Simulation summary

CrGaO6Rh (space group P4_2nm) was studied in r²SCAN, where its mean Bader basin volume (Ga) equals 6.8 Å³, its mean Bader basin volume (Cr) equals 6.6 Å³, its mean Bader basin volume (Rh) equals 10.4 Å³ and its mean Bader basin volume (O) equals 10.9 Å³.

Cr2O15P5 (space group P2/c) was studied in r2SCAN+U, where its electron density of states mass equals 6.0 m_e, its effective density of conduction states at 300 K equals 3.7e+20 per cm³, its distance to the next conduction band of its spin equals 0.00 eV, its distance to the conduction bottom of the other spin equals 2.51 eV, its hole mass equals 18 m_e and its hole density of states mass equals 8.4 m_e.

Within r²SCAN, La4NiZn3 (space group P4/mmm) is found to have a field gradient Vzz (Ni) of -0.64 ×10²¹ V/m², a field gradient's asymmetry (Ni) of 0.00, a quadrupole coupling size (Ni) of 2.49 MHz and a highest NQR line (Ni) of 1.25 MHz.

Within r²SCAN, C4O12SrZn3 (space group R32) is found to have a bulk over shear modulus of 4.19, a longitudinal sound speed of 6.11 km/s, a transverse sound speed of 2.60 km/s, a mean sound speed of 2.94 km/s, a Debye temperature of 399 K and a minimum lattice thermal conductivity of 1.3 W/(m K).

Within r²SCAN, La3TiAs5 (space group P63/mcm) is found to have an interband ε2 (0.5 eV) of 30, an interband ε2 (0.75 eV) of 22, an interband ε2 (1 eV) of 12, an interband ε2 (1.25 eV) of 8.7, an interband ε2 (1.5 eV) of 11 and an interband ε2 (2 eV) of 16.

Ag2Br8RbV (space group P-1) was studied in r2SCAN+rVV10, where its net moment equals 0.00 μB per atom.

Rb4Ce3BiTe8 (space group R-3m) was studied in r2SCAN+rVV10, where its energy of formation equals -1.42 eV per atom.

Bi2Cs2RbSc (space group Ibam) was studied in HSE06, where its theoretical band gap equals 1.07 eV.

C3Cr10Mo (space group Fm-3m) was studied in r²SCAN, where its field gradient Vzz (Mo) equals 0.91 ×10²¹ V/m², its field gradient's asymmetry (Mo) equals 0.55, its quadrupole coupling size (Mo) equals 0.484 MHz, its highest NQR line (Mo) equals 0.138 MHz, its field gradient Vzz (C) equals -0.42 ×10²¹ V/m² and its field gradient's asymmetry (C) equals 0.11.

Within r²SCAN, B3PdW3 (space group Cmcm) is found to have a volume of 11.0 Å³ per atom.

PtSi3V12 (space group Pmmm) was studied in r²SCAN, where its volume equals 13.0 Å³ per atom.

TaNb2VN (space group P4/mmm) was studied in r²SCAN, where its resistivity times mean free path along worst axis equals 16.4 ×10⁻¹⁶ Ω m².

Sr7Pd2Ag2 (space group Imm2) was studied in r²SCAN, where its permittivity at 633 nm (ε1) equals -7.6 and its permittivity at 633 nm (ε2) equals 7.9.

Mg4Ag5Sn (space group P4/mmm) was studied in r²SCAN, where its energy of formation equals -0.14 eV per atom.

As measured, O8P2SnSr (phase not stated) has an optical gap of 3.76 eV (UV absorption edge, UV-Vis absorption). O8P2SnSr (space group C2/m) was studied in HSE06, where its theoretical least direct gap equals 5.96 eV, its theoretical band gap with spin-orbit coupling equals 5.76 eV and its theoretical least direct gap with spin-orbit coupling equals 5.96 eV.

Within r²SCAN, Ga3Ni4Ti (space group P4/mmm) is found to have an energy of formation of -0.44 eV per atom.

Within r2SCAN+rVV10, Cl6CsI (space group C2/c) is found to have a bulk over shear modulus of 1.76, a longitudinal sound speed of 2.72 km/s, a transverse sound speed of 1.54 km/s, a mean sound speed of 1.72 km/s, a Debye temperature of 165 K and a minimum lattice thermal conductivity of 0.34 W/(m K).

RbMgAlS3 (space group Cmcm) was studied in r²SCAN, where its nearest neighbours (Al–S) equals 2.20 Å, its nearest neighbours (Mg–S) equals 2.60 Å and its nearest neighbours (Rb–S) equals 3.37 Å.

Within r²SCAN, Sr3Ge2Si2 (space group C2/m) is found to have a plasma frequency of 2.41 eV, a rms Fermi velocity of 4.75 ×10⁵ m/s, a resistivity times mean free path of 43.1 ×10⁻¹⁶ Ω m², a lowest plasma frequency of 1.53 eV, a highest plasma frequency of 2.78 eV and a resistivity times mean free path along best axis of 29.9 ×10⁻¹⁶ Ω m².

Ba3BiSn8 (space group P3m1) was studied in r²SCAN, where its theoretical band gap equals 0.00 eV.

Within r²SCAN, Ba3CaN6Tc2 (space group P-3m1) is found to have a field gradient Vzz (Ca) of -2.48 ×10²¹ V/m², a field gradient's asymmetry (Ca) of 0.00, a quadrupole coupling size (Ca) of 2.45 MHz, a highest NQR line (Ca) of 0.525 MHz, a field gradient Vzz (Tc) of 16.9 ×10²¹ V/m² and a field gradient's asymmetry (Tc) of 0.00.

Cl6HfSn (space group P-31c) was studied in HSE06, where its theoretical least direct gap equals 4.21 eV, its theoretical band gap with spin-orbit coupling equals 4.09 eV and its theoretical least direct gap with spin-orbit coupling equals 4.13 eV.

H4Pu2Se (space group R-3m) was studied in r²SCAN, where its electrons per atom (filled shells, Pu 6d) equals 2.1, its electrons per atom (filled shells, Pu 5f) equals 5.3, its band centre from the valence band top (filled shells, Pu 5f) equals -0.80 eV, its electrons per atom (filled shells, H 1s) equals 1.0, its band centre from the valence band top (filled shells, H 1s) equals -3.63 eV and its electrons per atom (filled shells, Se 4p) equals 4.3.

Bi9La2Sr (space group P4/mmm) was studied in r2SCAN+rVV10, where its shear modulus equals 15.9 GPa, its Young's modulus equals 43.4 GPa, its Poisson ratio equals 0.37, its density equals 10 g/cm³, its hydrostatic bulk modulus equals 54.6 GPa and its universal anisotropy index equals 1.3.